Simulation summary

| Formula | Space group | Case | Method | Remark | Surface energy per unit area [J m-2] |
|---|---|---|---|---|---|
| sodium nickel oxide(010) surface | P2_1/c, No. 14 | 7.5 Å film | r2SCAN+rVV10 | doubtful: it includes the strain energy of another functional's geometry | 1.39 |
| Nb5In2(100) surface | C2/m, No. 12 | 14.9 Å film | DFT-LDA | doubtful: it includes the strain energy of another functional's geometry | 2.17 |
| PtAuAgZn(110) surface | P4mm, No. 99 | 8.1 Å film | GGA-PBEsol | - | 1.46 |
| Mg2Zn3S4Se | Cm | (010) surface, 5.9 Å film | OFR2 | doubtful: it includes the strain energy of another functional's geometry | 0.59 |
| K2HgCl4(010) surface | C2/m, No. 12 | 6.2 Å film | WC | doubtful: it includes the strain energy of another functional's geometry | 0.25 |
| RbCuO2 | C2/c | (100) surface, 6.4 Å film | PBEsol+U+D3 | doubtful: it includes the strain energy of another functional's geometry | 0.43 |
| SrRhZn(100) surface | P4/nmm, No. 129 | 6.7 Å film | HSE06 hybrid DFT | doubtful: it includes the strain energy of another functional's geometry | 0.85 |
| TiMo3(010) surface | Immm, No. 71 | 4.4 Å film | DFT-LDA | doubtful: it includes the strain energy of another functional's geometry | 3.08 |
| IrPt(100) surface | P4/nmm, No. 129 | 5.5 Å film | r2SCAN+SOC | - | 2.21 |
| CdHg2Zn2Te5(100) surface | I-4m2, No. 119 | 4.5 Å film | vdW-DF3-opt2 | doubtful: it includes the strain energy of another functional's geometry | 0.27 |
| BaSr2Ca4 | P3m1 | (11-20) surface, 4.0 Å film | HSE06 hybrid DFT | doubtful: it includes the strain energy of another functional's geometry | 0.41 |
| Co4Pt5Zn(110) surface | P4/mmm, No. 123 | 3.8 Å film | GGA-PBEsol | - | 2.34 |
| Li9BiSb2(001) surface | Immm, No. 71 | 13.9 Å film | PET-MAD-S 1.6 (machine-learned potential) | - | 0.58 |
| KRh2P2(101) surface | I4/mmm, No. 139 | 11.1 Å film | GGA-PBEsol | - | 1.11 |
| BaSi2 | P4332 | (001) surface, 11.7 Å film | r2SCAN meta-GGA | - | 0.79 |
| Pb5SSe3Te(100) surface | I4mm, No. 107 | 8.7 Å film | rMS-RPBEl | doubtful: it includes the strain energy of another functional's geometry | 0.13 |
| Pt3Ag5(110) surface | P4/mmm, No. 123 | 7.9 Å film | EAM (force field) | - | 1.41 |
| calcium orthostannate(100) surface | Pbam, No. 55 | 11.5 Å film | optB88-vdW | doubtful: it includes the strain energy of another functional's geometry | 1.89 |
| ZrZn2Sb(100) surface | I-4m2, No. 119 | 4.0 Å film | r2SCAN meta-GGA | - | 1.15 |
| Hg3S2Se(010) surface | Cmc2_1, No. 36 | 10.9 Å film | DFT-LDA | doubtful: it includes the strain energy of another functional's geometry | 0.31 |
| KCuH2(110) surface | C2/m, No. 12 | 12.5 Å film | GGA-PBEsol | - | 0.46 |
| Zr2V3Pt | P63/mmc | (10-10) surface, 13.2 Å film | HSEsol | doubtful: it includes the strain energy of another functional's geometry | 2.58 |
| RuPdGa2(110) surface | P4/mmm, No. 123 | 10.8 Å film | HSE06 hybrid DFT | doubtful: it includes the strain energy of another functional's geometry | 1.53 |
| LaNiCu2(001) surface | P-1, No. 2 | 6.0 Å film | GGA-PBEsol | - | 1.40 |